Calculated properties

cubic PtY (Pm-3m) by GGA-PBE → incompressibility 112 GPa
orthorhombic Pd2O3 (palladium(III) oxide) (Cmmm) by GGA-PBE → incompressibility 168 GPa
monoclinic Hg3Tl2S4 (C2) by r2SCAN+rVV10 → incompressibility 10 GPa
cubic CdNa6Cl8 (Fm-3m) by r²SCAN → incompressibility 23 GPa
monoclinic AuPdSb4 (P2/m) by r²SCAN → incompressibility 86 GPa
tetragonal SnHgAg2S4 (I-42m) by r2SCAN+rVV10 → incompressibility 61 GPa
L10 ZnNi by GGA-PBE → incompressibility 149 GPa
monoclinic WLi3O3F3 (Cm) by r2SCAN+rVV10 → incompressibility 87 GPa
elpasolite Cs2NaBiF6 (Fm-3m) by r²SCAN → incompressibility 37 GPa
orthorhombic Be4BaO5 (Cmm2) by r²SCAN → incompressibility 122 GPa
orthorhombic CaSiP2 (Fdd2) by r2SCAN+rVV10 → incompressibility 65 GPa
CaAgAuAl2 (P4/nmm) by r²SCAN → incompressibility 81 GPa
orthorhombic Cr3V6B2C7 (Amm2) by GGA-PBE → incompressibility 296 GPa
tetragonal PbF4 (lead tetrafluoride) (I41/amd) by r²SCAN → incompressibility 60 GPa
hexagonal Ni4CeB (P6/mmm) by r²SCAN → incompressibility 174 GPa
hexagonal SnTi5S4 (P-6m2), spin-unpolarized by GGA-PBE → incompressibility 128 GPa